Relaxed structures from a DFT study of the etch step (*Si)(*SiH)Si(OH)2 + OH(g) → (*SiH)Si(OH)3 + *Si• (OH• breaking the Si-Si back bond; once the site has reacted with 1 H2O) on Si(110), with one H on each top Si atom

They can include metastable forms and reference structures, such as a clean host or a free molecule. Learned potentials proposed many of the starting structures, and made any amorphous part.

A slab (H27O3Si60, net moment 1 μB), relaxed in r2SCAN+rVV10 with the first 24 atoms held:
90
Lattice="11.531 0 0 0 10.8715 0 0 0 25" pbc="T T F"
H 0 0.874 6
H 3.844 0.874 6
H 7.687 0.874 6
H 1.922 3.203 6
H 5.766 3.203 6
H 9.609 3.203 6
H 0 6.309 6
H 3.844 6.309 6
H 7.687 6.309 6
H 1.922 8.639 6
H 5.766 8.639 6
H 9.609 8.639 6
Si 0 0 7.214
Si 3.844 0 7.214
Si 7.687 0 7.214
Si 1.922 4.077 7.214
Si 5.766 4.077 7.214
Si 9.609 4.077 7.214
Si 0 5.436 7.214
Si 3.844 5.436 7.214
Si 7.687 5.436 7.214
Si 1.922 9.513 7.214
Si 5.766 9.513 7.214
Si 9.609 9.513 7.214
Si 3.846 1.359 9.131
Si 7.689 1.358 9.133
Si 11.522 1.362 9.125
Si 1.92 2.713 9.126
Si 5.767 2.717 9.126
Si 9.605 2.723 9.126
Si -0.001 6.793 9.127
Si 3.847 6.799 9.119
Si 7.688 6.787 9.148
Si 1.92 8.15 9.121
Si 5.772 8.153 9.13
Si 9.608 8.15 9.131
Si 11.521 0.001 11.039
Si 1.925 4.079 11.037
Si 5.762 4.09 11.044
Si 9.609 4.08 11.044
Si 0.001 5.436 11.047
Si 3.837 5.444 11.034
Si 1.909 9.526 11.024
Si 3.851 10.855 11.038
Si 7.686 5.435 11.088
Si 5.78 9.506 11.054
Si 9.611 9.49 11.065
Si 7.698 10.865 11.05
Si 0.016 1.369 12.949
Si 5.773 2.635 12.864
Si 1.945 2.716 12.948
Si 3.809 6.844 12.915
Si 1.893 8.187 12.94
Si 3.843 1.334 12.968
Si 7.713 1.348 12.986
Si 9.624 2.72 12.954
Si 0 6.79 12.969
Si 9.586 8.123 12.993
Si 5.759 8.154 12.981
Si 7.65 6.75 13.051
Si 0.008 0.015 14.858
Si 1.993 4.067 14.858
Si 9.7 4.074 14.857
H 5.078 4.922 14.938
Si 0.081 5.401 14.862
Si 3.754 5.589 14.868
Si 1.916 9.531 14.868
Si 5.771 9.517 14.895
Si 9.632 9.53 14.877
Si 3.848 10.856 14.892
Si 7.701 10.852 14.897
Si 7.967 5.628 15.129
H 5.793 3.006 15.531
H 8.646 6.704 15.917
H 9.739 3.162 16.046
H 3.592 6.514 16.019
H 0.002 0.887 16.073
H 3.841 0.879 16.089
H 7.712 0.852 16.107
H 2.004 3.212 16.084
H 0.061 6.259 16.086
H 1.889 8.648 16.072
H 5.772 8.629 16.098
H 9.682 8.714 16.125
O 6.152 3.107 16.421
Si 6.741 4.575 16.837
O 5.633 5.555 17.533
H 8.466 3.604 17.889
O 7.841 4.319 18.027
H 5.77 5.719 18.47

A slab (H26O2Si60), relaxed in r2SCAN+rVV10 with the first 24 atoms held:
88
Lattice="11.531 0 0 0 10.8715 0 0 0 27.5" pbc="T T F"
H 0 0.874 6
H 3.844 0.874 6
H 7.687 0.874 6
H 1.922 3.203 6
H 5.766 3.203 6
H 9.609 3.203 6
H 0 6.309 6
H 3.844 6.309 6
H 7.687 6.309 6
H 1.922 8.639 6
H 5.766 8.639 6
H 9.609 8.639 6
Si 0 0 7.214
Si 3.844 0 7.214
Si 7.687 0 7.214
Si 1.922 4.077 7.214
Si 5.766 4.077 7.214
Si 9.609 4.077 7.214
Si 0 5.436 7.214
Si 3.844 5.436 7.214
Si 7.687 5.436 7.214
Si 1.922 9.513 7.214
Si 5.766 9.513 7.214
Si 9.609 9.513 7.214
Si 3.853 1.364 9.127
Si 7.681 1.363 9.134
Si 11.516 1.375 9.114
Si 1.924 2.708 9.121
Si 9.597 2.723 9.122
Si 0.005 6.791 9.123
Si 3.853 6.788 9.125
Si 7.684 6.784 9.138
Si 9.609 8.143 9.12
Si 1.927 8.153 9.124
Si 5.77 8.154 9.128
Si 5.763 2.735 9.166
Si 11.508 0.029 11.028
Si 1.933 4.058 11.039
Si 9.605 4.063 11.05
Si 0.01 5.406 11.022
Si 3.842 5.429 11.043
Si 5.777 9.525 11.038
Si 9.609 9.5 11.032
Si 1.904 9.581 10.992
Si 3.858 0.021 11.053
Si 5.768 4.053 11.146
Si 7.678 5.415 11.061
Si 7.704 10.87 11.051
Si 3.742 6.925 12.844
Si 0.005 6.794 12.902
Si 9.593 8.089 12.913
Si 5.739 8.152 12.937
Si 1.846 8.251 12.889
Si 7.725 1.299 13.014
Si 0.017 1.36 12.97
Si 3.876 1.351 13.002
Si 1.951 2.713 12.971
Si 9.623 2.709 12.977
Si 7.642 6.758 12.982
Si 5.821 2.678 13.108
H 5.029 5.001 14.361
Si 3.722 5.628 14.748
Si 9.677 4.147 14.838
Si 0.055 5.474 14.83
Si 9.666 9.401 14.826
Si 1.953 4.119 14.851
Si 7.719 5.441 14.941
Si 1.916 9.519 14.862
Si 5.764 9.465 14.874
Si 7.748 10.707 14.878
Si 3.856 10.831 14.893
Si 11.518 10.84 14.864
Si 6.169 3.681 15.271
H 0.04 6.348 16.042
H 3.922 6.422 15.987
H 9.709 8.529 16.039
H 1.897 8.585 16.029
H 3.854 0.823 16.114
H 11.453 0.825 16.088
H 1.969 3.31 16.103
H 9.74 3.275 16.063
H 7.811 6.346 16.129
H 5.745 8.565 16.067
H 7.857 0.515 16.192
H 7.971 2.59 16.163
O 7.017 2.656 16.265
O 4.827 3.754 16.257
H 4.96 3.235 17.058

A slab (H27O3Si60, net moment 1 μB), relaxed in r2SCAN+rVV10 with the first 24 atoms held:
90
Lattice="11.531 0 0 0 10.8715 0 0 0 27.5" pbc="T T F"
H 0 0.874 6
H 3.844 0.874 6
H 7.687 0.874 6
H 1.922 3.203 6
H 5.766 3.203 6
H 9.609 3.203 6
H 0 6.309 6
H 3.844 6.309 6
H 7.687 6.309 6
H 1.922 8.639 6
H 5.766 8.639 6
H 9.609 8.639 6
Si 0 0 7.214
Si 3.844 0 7.214
Si 7.687 0 7.214
Si 1.922 4.077 7.214
Si 5.766 4.077 7.214
Si 9.609 4.077 7.214
Si 0 5.436 7.214
Si 3.844 5.436 7.214
Si 7.687 5.436 7.214
Si 1.922 9.513 7.214
Si 5.766 9.513 7.214
Si 9.609 9.513 7.214
Si 3.851 1.362 9.132
Si 7.679 1.363 9.129
Si 11.525 1.378 9.108
Si 1.928 2.707 9.115
Si 9.599 2.715 9.12
Si 0.004 6.787 9.121
Si 3.851 6.786 9.12
Si 7.684 6.781 9.139
Si 1.928 8.148 9.121
Si 5.767 8.147 9.124
Si 9.611 8.136 9.111
Si 5.764 2.729 9.168
Si 11.517 0.022 11.007
Si 1.929 4.042 11.04
Si 0.008 5.388 11.005
Si 3.839 5.409 11.023
Si 7.691 5.398 11.049
Si 5.762 9.516 11.03
Si 9.62 9.514 11.001
Si 1.907 9.564 10.996
Si 7.696 10.846 11.021
Si 3.853 0.017 11.056
Si 9.609 4.043 11.054
Si 5.771 4.053 11.151
Si 3.755 6.885 12.829
Si 7.686 6.785 12.928
Si 11.529 6.769 12.882
Si 5.749 8.109 12.909
Si 9.627 8.107 12.876
Si 1.854 8.208 12.885
Si 7.736 1.243 12.993
Si 0.016 1.334 12.955
Si 3.859 1.324 13.03
Si 1.932 2.689 12.973
Si 9.611 2.666 12.972
Si 5.842 2.615 13.084
H 4.69 4.558 14.234
Si 3.593 5.495 14.649
Si 11.469 5.456 14.805
Si 9.717 9.38 14.818
Si 7.753 10.615 14.82
Si 9.631 4.035 14.88
Si 1.788 4.066 14.868
Si 5.76 9.389 14.857
Si 1.913 9.463 14.858
Si 0.015 10.835 14.856
Si 3.857 10.763 14.894
Si 8.042 5.716 14.952
Si 5.95 3.398 15.33
O 6.522 5.041 15.634
H 5.795 5.689 15.762
H 4.103 6.133 15.915
H 11.463 6.321 16.026
H 8.295 6.698 16.037
H 1.887 8.53 16.029
H 5.768 8.467 16.043
H 9.773 8.518 16.034
H 11.486 0.817 16.083
H 7.446 1.827 16.053
H 9.752 3.241 16.136
H 1.824 3.277 16.131
H 7.845 0.434 16.152
H 3.861 0.698 16.154
O 7.115 2.72 16.24
O 4.583 3.302 16.232
H 4.679 2.758 17.019

A slab (H27O3Si60, net moment 1 μB), relaxed in r2SCAN+rVV10 with the first 24 atoms held:
90
Lattice="11.531 0 0 0 10.8715 0 0 0 25" pbc="T T F"
H 0 0.874 6
H 3.844 0.874 6
H 7.687 0.874 6
H 1.922 3.203 6
H 5.766 3.203 6
H 9.609 3.203 6
H 0 6.309 6
H 3.844 6.309 6
H 7.687 6.309 6
H 1.922 8.639 6
H 5.766 8.639 6
H 9.609 8.639 6
Si 0 0 7.214
Si 3.844 0 7.214
Si 7.687 0 7.214
Si 1.922 4.077 7.214
Si 5.766 4.077 7.214
Si 9.609 4.077 7.214
Si 0 5.436 7.214
Si 3.844 5.436 7.214
Si 7.687 5.436 7.214
Si 1.922 9.513 7.214
Si 5.766 9.513 7.214
Si 9.609 9.513 7.214
Si 3.846 1.359 9.131
Si 7.689 1.358 9.133
Si 11.522 1.362 9.125
Si 1.92 2.713 9.126
Si 5.767 2.717 9.126
Si 9.605 2.723 9.126
Si -0.001 6.793 9.127
Si 3.847 6.799 9.119
Si 7.688 6.787 9.148
Si 1.92 8.15 9.121
Si 5.772 8.153 9.13
Si 9.608 8.15 9.131
Si 11.521 0.001 11.039
Si 1.925 4.079 11.037
Si 5.762 4.09 11.044
Si 9.609 4.08 11.044
Si 0.001 5.436 11.047
Si 3.838 5.444 11.034
Si 1.909 9.526 11.024
Si 3.851 10.855 11.038
Si 7.686 5.435 11.089
Si 5.78 9.505 11.054
Si 9.611 9.49 11.065
Si 7.699 10.865 11.05
Si 0.015 1.369 12.949
Si 5.773 2.635 12.864
Si 1.945 2.716 12.948
Si 3.809 6.844 12.915
Si 1.893 8.187 12.94
Si 3.843 1.334 12.968
Si 7.713 1.348 12.985
Si 9.624 2.72 12.954
Si 0 6.79 12.969
Si 9.586 8.123 12.993
Si 5.759 8.154 12.981
Si 7.65 6.75 13.051
Si 0.008 0.015 14.858
Si 1.994 4.067 14.859
Si 9.7 4.074 14.857
H 5.078 4.923 14.94
Si 0.081 5.4 14.862
Si 3.754 5.589 14.869
Si 1.916 9.531 14.868
Si 5.771 9.516 14.895
Si 9.632 9.53 14.877
Si 3.848 10.856 14.892
Si 7.701 10.852 14.897
Si 7.968 5.628 15.129
H 5.794 3.006 15.533
H 8.647 6.705 15.917
H 9.739 3.162 16.046
H 3.592 6.514 16.019
H 0.002 0.887 16.073
H 3.841 0.879 16.089
H 7.712 0.852 16.107
H 2.005 3.212 16.084
H 0.061 6.259 16.086
H 1.889 8.648 16.072
H 5.773 8.628 16.098
H 9.682 8.714 16.125
O 6.152 3.108 16.423
Si 6.741 4.577 16.838
O 5.634 5.557 17.534
H 8.465 3.605 17.891
O 7.841 4.321 18.028
H 5.769 5.719 18.471

A slab (H27O3Si60, net moment 1 μB), relaxed in r2SCAN+rVV10 with the first 24 atoms held:
90
Lattice="11.531 0 0 0 10.8715 0 0 0 25" pbc="T T F"
H 0 0.874 6
H 3.844 0.874 6
H 7.687 0.874 6
H 1.922 3.203 6
H 5.766 3.203 6
H 9.609 3.203 6
H 0 6.309 6
H 3.844 6.309 6
H 7.687 6.309 6
H 1.922 8.639 6
H 5.766 8.639 6
H 9.609 8.639 6
Si 0 0 7.214
Si 3.844 0 7.214
Si 7.687 0 7.214
Si 1.922 4.077 7.214
Si 5.766 4.077 7.214
Si 9.609 4.077 7.214
Si 0 5.436 7.214
Si 3.844 5.436 7.214
Si 7.687 5.436 7.214
Si 1.922 9.513 7.214
Si 5.766 9.513 7.214
Si 9.609 9.513 7.214
Si 3.847 1.359 9.132
Si 7.689 1.359 9.134
Si 11.522 1.362 9.125
Si 1.92 2.714 9.126
Si 5.767 2.718 9.128
Si 9.604 2.723 9.126
Si 3.847 6.8 9.118
Si 7.688 6.787 9.149
Si 11.529 6.792 9.127
Si 1.92 8.15 9.121
Si 5.773 8.153 9.13
Si 9.607 8.15 9.131
Si 11.52 0 11.038
Si 1.923 4.081 11.037
Si 5.764 4.089 11.049
Si 9.607 4.08 11.045
Si -0.001 5.437 11.048
Si 3.839 5.443 11.031
Si 1.909 9.526 11.023
Si 3.851 10.856 11.039
Si 7.686 5.437 11.092
Si 5.781 9.507 11.053
Si 9.611 9.49 11.064
Si 7.7 10.866 11.05
Si 0.011 1.366 12.948
Si 5.775 2.639 12.874
Si 1.942 2.708 12.943
Si 3.813 6.857 12.902
Si 1.889 8.189 12.942
Si 3.846 1.335 12.969
Si 7.713 1.348 12.985
Si 9.622 2.722 12.956
Si 11.528 6.789 12.973
Si 9.586 8.128 12.996
Si 5.769 8.157 12.981
Si 7.656 6.749 13.058
Si 3.755 5.549 14.817
Si 0.009 0.017 14.861
Si 1.975 4.055 14.855
Si 9.689 4.07 14.864
H 5.079 4.883 14.907
Si 0.07 5.398 14.866
Si 1.916 9.532 14.87
Si 5.772 9.52 14.894
Si 9.633 9.534 14.884
Si 3.848 10.858 14.894
Si 7.701 10.857 14.9
Si 7.972 5.64 15.144
H 5.833 3.05 15.628
H 8.692 6.72 15.889
H 9.734 3.152 16.045
H 3.636 6.459 16.001
H 0.008 0.893 16.073
H 3.844 0.88 16.091
H 7.7 0.864 16.106
H 2.014 3.21 16.085
H 0.064 6.255 16.09
H 1.893 8.643 16.071
H 5.774 8.631 16.097
H 9.685 8.718 16.131
O 6.157 3.178 16.527
Si 6.763 4.65 16.917
H 5.039 6.075 17.179
O 5.74 5.655 17.683
H 8.423 3.595 17.959
O 7.91 4.4 18.05
